Simulation summary

Formula & Symmetry & System & Theory & Result \\
\hline
GeSi4C4Sn & Cm & Al substituting for Si (site 1 of 4), 1 in 12 & r²SCAN & a 11.21 Å; lattice parameter b 3.246 Å; cell length c 8.303 Å; mean dopant-site bond length (CN = 3) 2.024 Å; ΔV/V (per-atom volumes) 0.974 % \\
gallium aluminum phosphide Ga$_{3}$Al$_{2}$P$_{5}$ & #160 & - & PBE & a 3.895 Å; cell length c 47.69 Å; ρ$_{calc}$ 3.323 g/cc; mean nearest-neighbor separation 2.383 Å; shortest interatomic distance 2.381 Å \\